Simulation summary

Crystal; Space group; Theory; Result
BiCdO3; No. 146; r²SCAN; atomic volume 14 Å³ per atom
Zr2P3S; No. 99; r²SCAN; bulk modulus 134 GPa
SnTe2; P-3m1; r²SCAN; atomic volume 34 Å³ per atom
Sr5CaO6; C2/m; HSE06; atomic volume 17 Å³ per atom